{"formula": "AgRhF6", "sg": "P-1", "case": "(010) surface, ending in F over 2 F, from the bulk band edges", "xc": "hybrid DFT (HSE06)", "EA [eV]": 7.81}
{"formula": "(001)-oriented Ag1 Al2 Cu1 S4 surface", "sg": "I-42m", "case": "outermost layer Cu (out of AgCu), subsurface 2 S, from the bulk band edges", "xc": "DFT (r2SCAN)", "EA [eV]": 3.24}
{"formula": "(010)-oriented Ba1 La2 Ni1 O5 surface", "sg": "Immm", "case": "outermost layer 2 O, subsurface BaLa2NiO, from the bulk band edges", "xc": "hybrid DFT (HSE06)", "EA [eV]": 2.27}
{"formula": "(20-1)-oriented O13 Sr2 Ti6 surface", "sg": "C2/m", "case": "outermost layer O, subsurface O and Sr, from the bulk band edges", "xc": "r2SCAN+U", "EA [eV]": 2.80}
{"formula": "C20H24N2O14Rb2", "sg": "P-1", "case": "(1-11) surface, ending in H (out of HO2) over O (out of HO), half a plane of H, HO, H (out of HO), 2 O (out of HO2) and H, from the bulk band edges", "xc": "r2SCAN+rVV10", "EA [eV]": 4.23}
{"formula": "(10-11)-oriented hexagonal triberyllium dinitride surface", "case": "outermost layer half a layer of N, subsurface 2 Be, from the bulk band edges", "xc": "hybrid DFT (HSE06)", "EA [eV]": 1.01}
{"formula": "(100)-oriented calcium indium oxide surface", "sg": "Fd-3m", "case": "outermost layer half a layer of Ca, subsurface 2 O, from the bulk band edges", "xc": "DFT (r2SCAN)", "EA [eV]": 3.24}
{"formula": "(001)-oriented Ag1 S4 Y1 Zr1 surface", "sg": "Imma", "case": "outermost layer Zr2S4, subsurface Ag, from the bulk band edges", "xc": "hybrid DFT (HSE06)", "EA [eV]": 4.79}
{"formula": "(100)-oriented Cs1 Sb1 Se2 surface", "sg": "P21/c", "case": "outermost layer CsSe, subsurface Se, from the bulk band edges", "xc": "r2SCAN+rVV10", "EA [eV]": 2.67}
{"formula": "(11-20)-oriented Al1 La3 Mg1 S7 surface", "sg": "P63", "case": "outermost layer La, subsurface LaS2, from the bulk band edges", "xc": "hybrid DFT (HSE06)", "EA [eV]": 1.42}
{"formula": "(010)-oriented Cr1 S6 Sc1 Y2 surface", "sg": "P21/c", "case": "outermost layer S, subsurface S and Y, from the bulk band edges", "xc": "DFT (r2SCAN)", "EA [eV]": 4.63}
{"formula": "(100)-oriented tetragonal potassium tetrahydridoborate surface", "case": "outermost layer H, subsurface KBH2, from the bulk band edges", "xc": "hybrid DFT (HSE06)", "EA [eV]": 0.32}
{"formula": "(001)-oriented Bi2 Br1 Ho1 O4 surface", "sg": "P4/mmm", "case": "outermost layer half a layer of Br, subsurface Bi, from the bulk band edges", "xc": "hybrid DFT (HSE06)", "remark": "4f levels left out", "EA [eV]": 5.05}
{"formula": "(100)-oriented ordered ZnSnAs0.5P1.5 surface", "sg": "C2", "case": "outermost layer half a layer of P, subsurface ZnSn, from the bulk band edges", "xc": "hybrid DFT (HSE06)", "EA [eV]": 4.14}
{"formula": "(100)-oriented Ag2 Ba1 Se4 Si1 surface", "sg": "I-42m", "case": "outermost layer 2 Se, subsurface BaAg2Si, from the bulk band edges", "xc": "hybrid DFT (HSE06)", "EA [eV]": 3.91}
{"formula": "(011)-oriented Cs1 Er1 S4 Si1 surface", "sg": "P212121", "case": "outermost layer S (out of 3 S), subsurface half a layer of Er, S, Si, 2 S (out of 3 S) and Cs, from the bulk band edges", "xc": "r2SCAN+rVV10", "remark": "4f levels left out", "EA [eV]": 2.74}
{"formula": "(021)-oriented B1 Ga7 N8 surface", "sg": "Cm", "case": "outermost layer Ga3BN4, subsurface Ga4N3, from the bulk band edges", "xc": "hybrid DFT (HSE06)", "EA [eV]": 3.17}
{"formula": "(10-14)-oriented O2 Rb1 Yb1 surface", "sg": "R-3m", "case": "outermost layer O, subsurface RbYb, from the bulk band edges", "xc": "DFT (r2SCAN)", "EA [eV]": 2.34}
{"formula": "(010)-oriented Ba1 F5 Sb1 surface", "sg": "Pbcm", "case": "outermost layer 2 F, subsurface Sb, from the bulk band edges", "xc": "DFT (r2SCAN)", "EA [eV]": 1.95}
{"formula": "(20-1)-oriented C6H2Cl3OTl surface", "sg": "C2/c", "case": "outermost layer Cl, subsurface TlHOCl, from the bulk band edges", "xc": "r2SCAN+rVV10", "EA [eV]": 2.35}
{"formula": "(10-10)-oriented Cr1 O6 Tb1 Te1 surface", "sg": "P-31c", "case": "outermost layer Cr (out of CrTe), subsurface half a layer of O, half a layer of O, Te (out of CrTe) and Tb2O4, from the bulk band edges", "xc": "r2SCAN+U", "remark": "4f levels left out", "EA [eV]": 2.69}
{"formula": "CaMn2P2", "sg": "I4/mmm", "case": "(001) surface, ending in half a plane of Ca over P, from the bulk band edges", "xc": "DFT (r2SCAN)", "EA [eV]": 1.73}
{"formula": "La3MoO7", "sg": "P212121", "case": "(010) surface, ending in 2 O (out of 3 O) over half a plane of La2Mo2, O (out of 3 O), O, La4O6, O, 3 O and La2Mo2, from the bulk band edges", "xc": "r2SCAN+U", "EA [eV]": 2.66}
{"formula": "(0001)-oriented Se2 Te1 surface", "sg": "R-3m", "case": "outermost layer Se, subsurface Te, from the bulk band edges", "xc": "r2SCAN+rVV10", "EA [eV]": 5.35}